Compound & Symmetry & Method & Result \\
\hline
Sn$_{3}$InRh$_{4}$Ba$_{2}$ & P$\bar{4}$m2, No. 115 & r2SCAN & magnitude of C$_{Q}$(In) 36.5 MHz; maximum indium nuclear quadrupole resonance (NQR) frequency 6.08 MHz \\
Ni$_{9}$MgCa$_{2}$ & R$\bar{3}$m, No. 166 & r2SCAN & magnitude of C$_{Q}$(Mg) 6.35 MHz; maximum magnesium nuclear quadrupole resonance (NQR) frequency 1.91 MHz \\